Simulation summary

crystal & symmetry & case & method & result \\
\hline
La4Pd3Rh & Cm & Cm order & DFT-r2SCAN & electronic density of states near the Fermi level (within about 0.4 eV) 0.662 states/eV per atom \\
rhombohedral Cu$_2$Cr$_3$TaS$_8$ (copper chromium tantalum sulfide) & #166 & moments aligned in the same direction & DFT (LDA) & electronic density of states near the Fermi level (within about 0.4 eV) 0.391 states/eV per atom; spin polarisation near the Fermi level 13.63 %; maximum local spin moment 2.355 μ_B \\